Computed values

Calculations on TiRuSi [I4mm, #107] with TM yield an average DOS within approximately ±0.2 eV of the Fermi level of 0.724 states/eV per atom and a mean Fermi speed of 2.444 10⁵ m/s.